Computed values

We ran r2SCAN+SOC on mobile electrons in Sn₂Zr₃S₈ (C2/m) (remark: The undoped crystal's own electrons and holes change the coefficient by 10 μV/K or more up to 10¹⁸ per cm³ at 600 K and up to 10¹⁹ at 900 K, and the second set's often at heavier doping and lower temperature too. Those values hang on the gap, and on giving electrons and holes the same relaxation time. r2SCAN usually makes a gap too narrow. HSE06 gives these bands a gap of 1.03 eV) and found that its thermopower S with 1e+18 carriers/cm³ at 900 K is -5 μV K⁻¹, its thermopower S with 1e+19 carriers/cm³ at 900 K is -378 μV K⁻¹, its thermopower S with 1e+20 carriers/cm³ at 900 K is -278 μV K⁻¹ and its thermopower S with 1e+21 carriers/cm³ at 900 K is -120 μV K⁻¹. When K2S3 (Cmc21) is calculated with r2SCAN+rVV10, the root mean square displacement (RMSD) of K along the crystallographic a axis at 298 K is 0.155 Å, the rms displacement u_rms of K along [010] at T = 298 K is 0.142 Å, the rms vibrational amplitude of potassium in the c direction at 298 K is 0.155 Å, the root mean square displacement (RMSD) of S along the crystallographic a axis at 298 K is 0.126 Å, the rms displacement u_rms of S along [010] at T = 298 K is 0.145 Å and the rms vibrational amplitude of sulfur in the c direction at 298 K is 0.143 Å. We ran r²SCAN on Ac₃CsF₁₀ (Fm-3m) (300 K) and found that its median MFP of heat-carrying phonons is 32 nm, its median vg of heat-carrying phonons is 1.8 km/s and its τ_median of heat-conducting phonons is 9.9 ps. When Cd4ZnO5 (I4) is calculated with HSE06+SOC, the intrinsic S at T = 600 K (DOS scattering model) is -810 μV K⁻¹ and the intrinsic S at T = 900 K (DOS scattering model) is -515 μV K⁻¹.